Computed values

Task: estimate the HSE result for the Au₄Nb (110) surface (space group I4/m, No. 87) (13.5 Å thick film) (remark: doubtful: it includes the strain energy of another functional's geometry).
Answer: γ_surf 1.12 J m⁻²

Task: estimate the HSE result for Al₂As₄In₅N₃ (space group R3m, No. 160).
Answer: DOS within ~0.4 eV of E_F 0.059 states/eV per atom

Task: estimate the GGA-PBEsol result for the (101) surface of BaIr2B2 (space group I4/mmm) (7.4 Å film).
Answer: DOS within ~0.2 eV of E_F 0.474 states/eV per atom

Task: estimate the r²SCAN result for a Si-on-Al substitution in Al₂CuRh (space group Fm3̄m, No. 225) (1/16 substitution).
Answer: a-axis lattice constant 5.941 angstrom, mean dopant-site bond length (CN = 8) 2.515 angstrom and volume change per atom -0.370 %

Task: estimate the HSE result for epsilon-HFeO2 (space group Pmn21).
Answer: maximum local spin moment 4.275 μB
Experimentally, HFeO2 (α (goethite), Pnma) has an ordered moment of 4 μB (for Fe).

Task: estimate the rVV10 result for TiP2O6F2 (space group P-3m1).
Answer: computed band-gap energy 2.28 eV

Q: What does r2SCAN+SOC give for HfIn₂ (space group Cmmm, No. 65)?
A: The DOS within ~0.2 eV of E_F is 0.342 states/eV per atom.

Task: estimate the GGA-PBEsol result for an Ag-on-Pd substitution in full-Heusler Pd₂SnTi (1/16 substitution).
Answer: energy of substitution 1.23 eV

Task: estimate the r2SCAN+SOC result for Au₄CeZn₂ (space group I4/mmm, No. 139).
Answer: magnetic moment 0.13 Bohr magnetons per atom

Q: What does r²SCAN give for O₈Si₃W (space group Immm, No. 71)?
A: The density is 6.282 g/cm^3, the average nearest-neighbor distance is 1.799 angstrom, the a-axis lattice constant is 5.714 angstrom, the lattice parameter b is 5.948 angstrom, the length of lattice vector c is 6.160 angstrom and the mean bond length at the Si site for 6-fold coordination is 1.814 angstrom.

Q: What does HSE give for HfMo₂N₄Ti (space group C2/m, No. 12)?
A: The DOS within ~0.2 eV of E_F is 0.306 states/eV per atom.

Q: What does GGA-PBEsol give for Ac₂H₄S₂Sr (space group I4/mmm, No. 139)?
A: The formation energy from the elements is -1.27 eV atom⁻¹.

Task: estimate the DFT-LDA result for a S-on-O substitution (site 2 of 2) in Ca₂MgO₃ (space group Immm, No. 71) (1/15 substitution) (remark: doubtful: it includes the strain energy of another functional's geometry).
Answer: energy of substitution 3.78 eV

Task: estimate the PET-OMat-S (machine-learned potential) result for a Mn-on-Fe substitution in Fe₃Ge (space group Pm3̄m, No. 221) (1/24 substitution).
Answer: energy of substitution -0.07 eV

Q: What does GGA-PBEsol give for the (10-11) surface of BaCa2Mg2Sn2 (space group R-3m) (4.3 Å film)?
A: The average nearest-neighbor distance is 3.028 angstrom, the distance between the top and bottom atomic planes of the slab is 4.417 angstrom and the min. internuclear distance is 2.840 angstrom.

Task: estimate the HSE result for a neutral Sb vacancy (site 1 of 2) in K₂Sb₂SeTe₃ (space group P1, No. 1) (32-atom supercell).
Answer: computed maximum gap around the Fermi energy 0.917 eV and computed E_LUMO − E_HOMO 0.000 eV

Q: What does MACE-MPA-0 (machine-learned potential) give for the (001) surface of Co4Ni (space group C2/m) (10.5 Å film)?
A: The γ_surf is 2.71 J m⁻².

Q: What does r²SCAN give for the (311) surface of L12 MnPt3 (space group Pm-3m) (4.7 Å film) (remark: doubtful: it includes the strain energy of another functional's geometry)?
A: The γ_surf is 2.14 J m⁻².

Task: estimate the rVV10 result for a Pb-on-Ti substitution in Cl₃I₃Ti₂ (space group Amm2, No. 38) (1/8 substitution).
Answer: DOS within ~0.4 eV of E_F 0.718 states/eV per atom, spin polarisation near the Fermi level 26.65 %, net μ_spin per cell 1.993 μB and maximum local spin moment 0.848 μB

Task: estimate the HSE result for the CuNiTe (110) surface (space group F4̄3m, No. 216) (4.1 Å thick film).
Answer: computed band-gap energy 0.00 eV

Task: estimate the rev-vdW-DF2 result for the neutral H interstitial in AcLi₂NaP₂ (space group P3̄m1, No. 164) (54-atom supercell) (remark: doubtful: the moment doesn't fit the electron count, so bands are partly filled on this k-mesh).
Answer: net μ_spin per cell 0.748 μB and maximum local spin moment 0.092 μB

Task: estimate the BEEF-vdW result for W substituting for Zn in spinel ZnGa2O4 (space group Fd-3m) (1 in 4) (remark: doubtful: it includes the strain energy of another functional's geometry).
Answer: energy of substitution 5.52 eV

Q: What does r²SCAN give for a neutral Pd vacancy (site 4 of 5) in In₃Pd₁₂W (space group P4/mmm, No. 123) (32-atom supercell)?
A: The DOS within ~0.4 eV of E_F is 0.490 states/eV per atom.

Task: estimate the PET-MAD-S 1.6+D3(BJ) (machine-learned potential) result for Cu₄Hg₂S₅Si₂Te₃ (space group Pm, No. 6).
Answer: formation energy from the elements -0.35 eV atom⁻¹